DFT results

Compound & Functional & Nearest Ag neighbor distance at the minimum-energy binding site [Å] & Adatom height at the lowest-energy site, relative to the outermost atom of the clean surface [Å] & Bader charge in the most favourable adsorption site [e] & Unsigned Hirshfeld spin moment of the adatom in its ground-state adsorption site [Bohr magnetons] & E(hcp) − E(fcc) [eV] \\
\hline
isolated Co adatom on Ag(111) under 1.5% biaxial tensile strain & r2SCAN+rVV10 & 2.56 & 1.86 & 0.20 & 2.15 & 0.003 \\